Formula; Space group; System; Theory; Remark; Result
TaNb2VO8; Imm2; -; MACE-MPA-0 (machine-learned potential); not the ground state; lowest optical phonon at the zone centre (negative if imaginary) 29.89 cm⁻¹
TaPd; P4/mmm; -; AM05; doubtful: it includes the strain energy of another functional's geometry; formation energy -0.31 eV per atom
ZnPd2Y3; P4/mmm; Li at the Pd position (Li(Pd)), on 1 of 8 sublattice sites; MACE-MPA-0 (machine-learned potential); -; substitution energy 1.77 eV
MnMg2I6; P-31m; -; rVV10; doubtful; hole mass (harmonic mean over directions) 0.796 m_e
AlVF5; Immm; (001) facet, 11.3 Å slab; r2SCAN; -; ionization potential 5.93 eV
SrScP; -; (100) film, about 10 Å thick (on the ordered crystal's own axes); r2SCAN; -; work function 3.19 eV
Al2PAs; Pca21; neutral P vacancy, 32-atom cell; HSE06; doubtful; calculated widest gap near the Fermi level 0.344 eV
ScGeBiTe4; R3m; ultrathin sheet, 1 ML; vdW-DF2; doubtful; electron affinity 4.93 eV
Ti2WTa3C6; P-1; neutral C monovacancy (V(C)) (next to 3 Ta and 3 Ti), 24-atom supercell, elemental reference states; r2SCAN; -; formation energy 1.02 eV
WCo8; I4/mmm; (001) surface, 3.5 Å film; PBEsol; -; "mean distance to the nearest neighbour 2.324 Å; distance between the film's outermost nuclei 1.610 Å; shortest distance between two atoms 2.313 Å"
Mo2NbTiN4; P-6m2; -; r2SCAN; -; "lattice constant a 2.878 Å; lattice constant c 11.29 Å; density 7.971 g/cm³; mean distance to the nearest neighbour 2.171 Å; shortest distance between two atoms 2.149 Å"
Ge3Se4; C2/m; (110) facet, 3.6 Å slab; LDA; doubtful: it includes the strain energy of another functional's geometry; surface energy 0.42 J/m²